With HSE, we obtain for VWGeSi₃ (P4mm, #99) a DOS near EF (about ±0.4 eV) of 0.254 states/eV per atom. With HSEsol, we obtain for the CrB-type MnB(001) surface (17.6 Å film) a workfunction of 4.47 eV. With GGA-PBEsol, we obtain for the (100) surface of W3CrB4 (Imm2) (7.7 Å film) a DOS near EF (about ±0.2 eV) of 0.671 states/eV per atom. Calculations on Ca3EuGe2As4 (Cm) with MACE-MPA-0 (machine-learned potential) yield a transverse wave speed cT in a polycrystalline solid of 2.138 km s⁻¹ and a θD from elastic constants of 243.1 K. Calculations on Pt₂Au₂Cu₃ (P1̄, #2) with HSE12s yield a DOS near EF (about ±0.4 eV) of 0.265 states/eV per atom. With HSE, we obtain for substitutional Se on the As site (site 2 of 2) in ordered NbAs₀.₂₅P₀.₇₅ (Pm, #6) (1 in 4) (remark: doubtful: the cell isn't fully relaxed) a calculated E_gap (HOMO-LUMO) of 0.000 eV. With r2SCAN+D4, we obtain for BaGa4O7 (C2/c) (remark: doubtful: it includes the strain energy of another functional's geometry) a heat of formation of -2.33 eV/atom. With PET-OMat-S (machine-learned potential), we obtain for BeNaAgSiSe4 (I-4) an elastic tensor component C44 of 18.92 GPa, an ω_max(Γ) of the simulation cell of 473.0 cm-1, a νH of 0.365, an aggregate compressional wave velocity VP of 3.797 km s⁻¹, a transverse wave speed cT in a polycrystalline solid of 1.752 km s⁻¹ and a θD from elastic constants of 205.0 K. Calculations on a sheet of Ca2MnI6 (R-3) (2 layers) with rVV10 yield an electron affinity of 4.21 eV. Calculations on substitutional Zr on the Bi site (site 2 of 2) in a sheet of ordered Sn₀.₅Ge₀.₅Bi₂Te₄ (1 in 8) with r²SCAN (remark: doubtful) yield a workfunction of 4.17 eV. Calculations on the ScTaO₄(100) surface (Pmn2₁, #31) (5.9 Å film) with rMS-RPBEl yield an electron affinity of 2.30 eV. Calculations on Cd₆SSe₅ (P31m, #157) with HSE yield a calculated band gap Eg of 1.61 eV. Calculations on Ru5Co3 (P3m1) with HSE yield a calculated band gap Eg of 0.00 eV. Calculations on a neutral Ga-site vacancy in Ti₄GaGe₇ (C2, #5) (48-atom cell, from the pure elements) with SevenNet-0 (machine-learned potential) yield a formation energy E_f of 0.61 eV. Calculations on substitutional Sb on the Se site (next to 1 Sn and 2 V) in VSnS₂Se₂ (Cm, #8) (1 in 12) with PBEsol+DMFT yield a largest persistent d-electron local moment in the paramagnet of 1.742 μB and a largest unscreened (instantaneous) d-shell local moment of 2.326 μB. Calculations on Au₂Cu₃InSn₆ (P3̄m1, #164) with GGA-PBEsol yield a volume of 21.2 A^3/atom. Calculations on the CaMg₃(0001) surface (P6₃/mmc, #194) (10.6 Å film) with r²SCAN yield a workfunction of 3.61 eV. Calculations on the ordered LiNbSe₁.₅S₀.₅(112̄0) surface (P3m1, #156) (5.2 Å film) with GGA-PBEsol (remark: doubtful: the cell isn't fully relaxed) yield a workfunction of 4.50 eV. With PET-OMat-S (machine-learned potential), we obtain for a neutral Ti-site vacancy in Ti₂CrCo (P4/mmm, #123) (32-atom cell, from the pure elements) a formation energy E_f of 3.35 eV. With r²SCAN, we obtain for a neutral Ge-site vacancy (next to 3 Ni and 6 Ti) in TiNiGe (P31m, #157) (27-atom cell) an average outward breathing displacement of the defect's nearest neighbours of -0.135 angstrom and a maximum host-atom displacement of 0.238 angstrom. With BEEF-vdW, we obtain for YMn7O12 (Im-3) (remark: not the ground state) a DOS near EF (about ±0.4 eV) of 0.357 states/eV per atom, a degree of spin polarisation around EF of -0.69 % and a largest atomic spin magnetic moment of 3.837 μB. With GGA-PBEsol, we obtain for MgPb₄S₄Se (C2/m, #12) a lowest optical phonon frequency at Γ (imaginary shown as negative) of 43.10 cm-1. With HSE06+D3(BJ), we obtain for a neutral W-site vacancy in NbWS₄ (P1, #1) (36-atom cell) a DOS near EF (about ±0.4 eV) of 0.396 states/eV per atom. With r²SCAN, we obtain for BaCu₂P₂ (P4/nmm, #129) a DOS near EF (about ±0.2 eV) of 0.389 states/eV per atom.